DFT results

* hydroxylated (101) face of α-cristobalite SiO2 with 4.9 OH nm⁻² present as single silanols, band of the O-H stretch of weakly hydrogen-bonded OH bonded to Si (the higher in wavenumber of 2 such; 3 modes per cell) at the reacting site before the step O-H* + HfI4 → O-HfI3* + HI, slab model with a cell area of 1.6 nm²: r2SCAN+rVV10 (remark: such values missed their lab check in r2SCAN+rVV10; rough for a hydrogen-bonded group) anharmonic wavenumber (Morse estimate) 3582 cm-1